DFT results

According to rev-vdW-DF2, an ordered monolayer of the thiol C12H26S (R-SH → RS* + ½ H2, R = dodecyl) on bare Al(111) (4.84 molecules per nm², 1 per cell) (remark: not checked against measurements; a thicker slab binds a little more weakly) has a per-molecule reaction energy ΔEr (from the uncoated surface and gaseous reactant, ΔEr < 0 favorable) of -2.08 eV and an energy change per unit area on reaction of the gas with the uncoated surface (negative if energy is released) of -10.1 eV/nm². According to r2SCAN+rVV10 on rev-vdW-DF2 geometries, an ordered monolayer of the phosphonic acid C8H19O3P (R-PO(OH)2 → RPO3* + H2, R = octyl) on pristine (111) facet of Rh (4.02 molecules per square nanometre, with 1 in the computational cell) (remark: not checked against measurements) has a per-molecule reaction energy ΔEr (from the uncoated surface and gaseous reactant, ΔEr < 0 favorable) of -1.63 eV and a Φ_bare of 5.25 eV. According to optB88-vdW on rev-vdW-DF2 geometries, an ordered monolayer of the thiol C4H10S (R-SH → RS* + ½ H2, R = butyl) on uncoated θ-TaN(0001) whose outermost layer is Ta (3.84 molecules per square nanometre, with 2 in the computational cell) (remark: not checked against measurements; the uncoated surface has a lower, rebuilt form) has a per-molecule reaction energy ΔEr (from the uncoated surface and gaseous reactant, ΔEr < 0 favorable) of -3.23 eV. At the rev-vdW-DF2 level, an ordered monolayer of the sulfonic acid C4H10O3S (R-SO3H → RSO3* + H*, R = butyl, H* on a surface anion) on bare tetragonal SrTiO3(001), SrO-ended (2.2 molecules per square nanometre, with 2 in the computational cell) (remark: not checked against measurements) shows a per-molecule reaction energy ΔEr (from the uncoated surface and gaseous reactant, ΔEr < 0 favorable) of -3.20 eV and an energy change per unit area on reaction of the gas with the uncoated surface (negative if energy is released) of -7.0 eV/nm². At the rev-vdW-DF2 level, an ordered monolayer of the carboxylic acid C8H8O2 (R-COOH → RCOO* + H*, R = benzyl, H* on a surface anion) on bare anatase TiO2(101) (3.45 molecules per nm², 2 per cell) (remark: not checked against measurements) shows a per-molecule reaction energy ΔEr (from the uncoated surface and gaseous reactant, ΔEr < 0 favorable) of -1.71 eV and an energy change per unit area on reaction of the gas with the uncoated surface (negative if energy is released) of -5.9 eV/nm². At the rev-vdW-DF2 level, an ordered monolayer of the alcohol C4H10O (R-OH → RO* + ½ H2, R = butyl) on pristine (110) facet of Mo (4.77 molecules per square nanometre, with 1 in the computational cell) (remark: not checked against measurements) shows a per-molecule reaction energy ΔEr (from the uncoated surface and gaseous reactant, ΔEr < 0 favorable) of -1.88 eV, an energy change per unit area on reaction of the gas with the uncoated surface (negative if energy is released) of -8.9 eV/nm² and a Φ_bare of 4.85 eV. At the rev-vdW-DF2 level, an ordered monolayer of the sulfonic acid C10H5F17O3S (R-SO3H → RSO3* + ½ H2, R = 1H,1H,2H,2H-perfluorodecyl) on bare Ag(111) (2.78 molecules per nm², 1 per cell) (remark: not checked against measurements) shows a per-molecule reaction energy ΔEr (from the uncoated surface and gaseous reactant, ΔEr < 0 favorable) of -1.48 eV, an energy change per unit area on reaction of the gas with the uncoated surface (negative if energy is released) of -4.1 eV/nm² and a Φ_bare of 4.77 eV. According to r2SCAN+rVV10 on rev-vdW-DF2 geometries, an ordered monolayer of the sulfonic acid C4H10O3S (R-SO3H → RSO3* + H*, R = butyl, H* on a surface anion) on bare MgO(100) surface (3.25 molecules per square nanometre, with 2 in the computational cell) (remark: not checked against measurements) has a per-molecule reaction energy ΔEr (from the uncoated surface and gaseous reactant, ΔEr < 0 favorable) of -2.56 eV. According to BEEF-vdW on rev-vdW-DF2 geometries, an ordered monolayer of the thiol C18H38S (R-SH → RS* + ½ H2, R = octadecyl) on bare W₂N(001) crystallizing in the tetragonal β-Mo₂N type (3.64 molecules per square nanometre, with 2 in the computational cell) (remark: not checked against measurements; the uncoated surface has a lower, rebuilt form) has a per-molecule reaction energy ΔEr (from the uncoated surface and gaseous reactant, ΔEr < 0 favorable) of -3.06 eV. At the optB88-vdW on rev-vdW-DF2 geometries level, an ordered monolayer of the amine C12H27N (R-NH2 → RNH2*, R = dodecyl) on pristine (111) facet of Ir (5.24 molecules per square nanometre, with 1 in the computational cell) (remark: not checked against measurements; a thicker slab probably binds a little more strongly) shows a per-molecule reaction energy ΔEr (from the uncoated surface and gaseous reactant, ΔEr < 0 favorable) of -2.25 eV. At the BEEF-vdW on rev-vdW-DF2 geometries level, an ordered monolayer of the phosphonic acid C11H25O4P (R-PO(OH)2 → RPO3H* + ½ H2, R = 11-hydroxyundecyl) on pristine (110) facet of Ta (3.72 molecules per square nanometre, with 2 in the computational cell) (remark: not checked against measurements) shows a per-molecule reaction energy ΔEr (from the uncoated surface and gaseous reactant, ΔEr < 0 favorable) of -3.25 eV and a Φ_bare of 5.00 eV. At the BEEF-vdW on rev-vdW-DF2 geometries level, an ordered monolayer of C6H6O (R-OH → RO* + ½ H2, R = phenyl) on bare W(110) (3.54 molecules per nm², 1 per cell) (remark: not checked against measurements) shows a per-molecule reaction energy ΔEr (from the uncoated surface and gaseous reactant, ΔEr < 0 favorable) of -1.07 eV and a Φ_bare of 5.05 eV. At the r2SCAN+rVV10 on rev-vdW-DF2 geometries level, an ordered monolayer of the phosphonic acid C12H11O3P (R-PO(OH)2 → RPO3H* + H*, R = biphenyl-4-yl, H* on a surface anion) on unpassivated (110) face of rutile-structured SnO₂ (4.66 molecules per square nanometre, with 2 in the computational cell) (remark: not checked against measurements; sensitive to the slab's thickness; not every molecule is bonded to the surface; protons moved, so the layer isn't quite the equation's product) shows a per-molecule reaction energy ΔEr (from the uncoated surface and gaseous reactant, ΔEr < 0 favorable) of -3.47 eV. At the BEEF-vdW on rev-vdW-DF2 geometries level, an ordered monolayer of the carboxylic acid C11H5F17O2 (R-COOH → RCOO* + H*, R = 1H,1H,2H,2H-perfluorodecyl, H* on a surface anion) on bare β-Ga2O3(010) (2.91 molecules per nm², 2 per cell) (remark: not checked against measurements; the uncoated surface has a lower, rebuilt form) shows a per-molecule reaction energy ΔEr (from the uncoated surface and gaseous reactant, ΔEr < 0 favorable) of -3.06 eV. According to optB88-vdW on rev-vdW-DF2 geometries, an ordered monolayer of the phosphonic acid C6H2F5O3P (R-PO(OH)2 → RPO3H* + H*, R = pentafluorophenyl, H* on a surface anion) on bare wurtzite ZnO(10-10) (2.39 molecules per nm², 2 per cell) (remark: not checked against measurements; protons moved, so the layer isn't quite the equation's product) has a per-molecule reaction energy ΔEr (from the uncoated surface and gaseous reactant, ΔEr < 0 favorable) of -3.86 eV. At the BEEF-vdW on rev-vdW-DF2 geometries level, an ordered monolayer of the thiol C6H5F9S (R-SH → RS* + ½ H2, R = 1H,1H,2H,2H-perfluorohexyl) on pristine (100) facet of Cu (2.25 molecules per square nanometre, with 1 in the computational cell) (remark: not checked against measurements; without the metal adatoms that real thiolates bind) shows a per-molecule reaction energy ΔEr (from the uncoated surface and gaseous reactant, ΔEr < 0 favorable) of -1.52 eV. According to optB88-vdW on rev-vdW-DF2 geometries, an ordered monolayer of the carboxylic acid C12H24O2 (R-COOH → RCOO* + ½ H2, R = undecyl) on bare NiAl(110) surface (3.46 molecules per square nanometre, with 2 in the computational cell) (remark: not checked against measurements) has a per-molecule reaction energy ΔEr (from the uncoated surface and gaseous reactant, ΔEr < 0 favorable) of -2.78 eV. According to optB88-vdW on rev-vdW-DF2 geometries, an ordered monolayer of the carboxylic acid C7H6O2 (R-COOH → RCOO* + ½ H2, R = phenyl) on bare ZrN(100) (4.77 molecules per nm², 2 per cell) (remark: not checked against measurements) has a per-molecule reaction energy ΔEr (from the uncoated surface and gaseous reactant, ΔEr < 0 favorable) of -3.67 eV. At the r2SCAN+rVV10 on rev-vdW-DF2 geometries level, an ordered monolayer of the thiol C7H8S (R-SH → RS* + H*, R = benzyl, H* on a surface anion) on bare GaN(10-10) (2.43 molecules per nm², 2 per cell) (remark: not checked against measurements) shows a per-molecule reaction energy ΔEr (from the uncoated surface and gaseous reactant, ΔEr < 0 favorable) of -3.44 eV. According to r2SCAN+rVV10 on rev-vdW-DF2 geometries, an ordered monolayer of the carboxylic acid C13H23F3O2 (R-COOH → RCOO* + ½ H2, R = 12,12,12-trifluorododecyl) on pristine (111) facet of Au (4.58 molecules per square nanometre, with 1 in the computational cell) (remark: not checked against measurements; without the herringbone reconstruction) has a per-molecule reaction energy ΔEr (from the uncoated surface and gaseous reactant, ΔEr < 0 favorable) of -0.84 eV and a Φ_bare of 5.25 eV. At the r2SCAN+rVV10 on rev-vdW-DF2 geometries level, an ordered monolayer of the phosphonic acid C8H19O3P (R-PO(OH)2 → RPO3H* + ½ H2, R = octyl) on clean β-Mo₂N(001) (3.69 molecules per square nanometre, with 2 in the computational cell) (remark: not checked against measurements; r2SCAN+rVV10's magnetism here may be an artefact; the uncoated surface has a lower, rebuilt form; protons moved, so the layer isn't quite the equation's product) shows a per-molecule reaction energy ΔEr (from the uncoated surface and gaseous reactant, ΔEr < 0 favorable) of -4.03 eV. According to r2SCAN+rVV10 on rev-vdW-DF2 geometries, an ordered monolayer of the sulfonic acid C10H5F17O3S (R-SO3H → RSO3* + H*, R = 1H,1H,2H,2H-perfluorodecyl, H* on a surface anion) on bare monoclinic ZrO2(001) (3.73 molecules per nm², 1 per cell) (remark: not checked against measurements; the surface may rebuild to a lower form) has a per-molecule reaction energy ΔEr (from the uncoated surface and gaseous reactant, ΔEr < 0 favorable) of -3.90 eV. According to r2SCAN+rVV10 on rev-vdW-DF2 geometries, an ordered monolayer of the carboxylic acid C12H22O2 (R-COOH → RCOO* + ½ H2, R = undec-10-enyl) on pristine (0001) facet of Ru (4.54 molecules per square nanometre, with 2 in the computational cell) (remark: not checked against measurements) has a per-molecule reaction energy ΔEr (from the uncoated surface and gaseous reactant, ΔEr < 0 favorable) of -2.34 eV and a Φ_bare of 5.16 eV. According to optB88-vdW on rev-vdW-DF2 geometries, an ordered monolayer of the thiol C6H6S (R-SH → RS* + H*, R = phenyl, H* on a surface anion) on bare RuO2(110) (2.55 molecules per nm², 1 per cell) (remark: not checked against measurements; r2SCAN+rVV10's magnetism here may be an artefact; without spin, though the layer may be magnetic) has a per-molecule reaction energy ΔEr (from the uncoated surface and gaseous reactant, ΔEr < 0 favorable) of -2.74 eV.